B2 RhAl [Pm-3m] / r²SCAN / average DOS within approximately ±0.2 eV of the Fermi level 0.242 states/eV per atom / Fermi-surface average of v_F 6.121 10⁵ m/s
A15 V3Sn, biaxially strained by +1.5% in the (001) plane / PBE / average DOS within approximately ±0.2 eV of the Fermi level 1.421 states/eV per atom / strain energy 3.113 meV atom⁻¹ / average in-plane stress (tensile positive) 2.820 GPa
As1 Ga1 La1 [I-4m2], -3% (100) biaxial strain, out-of-plane dimension fixed / PBEsol / average DOS within approximately ±0.2 eV of the Fermi level 0.292 states/eV per atom / average in-plane stress (tensile positive) -5.960 GPa
α-NiS, uniaxial [1-100] strain of -1% / PBEsol / average DOS within approximately ±0.2 eV of the Fermi level 0.615 states/eV per atom / strain energy 0.323 meV atom⁻¹ / stress along the uniaxial loading direction (positive for tension) -0.835 GPa